Calculated properties

Crystal & System & Method & Formation energy [eV] \\
\hline
tetragonal Nb5Ge3 & neutral Nb vacancy defect (v(Nb)), site 4c at 0 0 0, Nb-rich & DFT-r2SCAN & 2.0 \\